Calculations on Ge replacing Ga in CuAu-I AlGaAs2 (ordered phase of the alloy) with DD-RSH-CAM yield a d_NN(Ge–As) at q = +1 of 2.45 angstrom, a Δr(Ge) from the lattice site, q = +1 of 0.01 angstrom, a d_NN(Ge–As) at q = -1 of 2.48 angstrom and a Δr(Ge) from the lattice site, q = -1 of 1.42 angstrom.
With r2SCAN+rVV10, we obtain for Ge on Se's site in monoclinic As2Se3 (P21/c) (on the 4e site with 2 As neighbours at a mean 2.43 Å) a d_NN(Ge–As) at q = -2 of 2.49 angstrom and a Δr(Ge) from the lattice site, q = -2 of 0.61 angstrom.